DFT (r2SCAN) run on strontium zirconium iridium oxide (Sr2ZrIrO6) (#14) finished: electric field gradient V_zz at Ir = -1.77 ×10²¹ V/m², quadrupole asymmetry parameter for iridium = 0.93, magnitude of the Ir quadrupole coupling constant = 35.0 MHz, highest NQR transition frequency for Ir = 19.8 MHz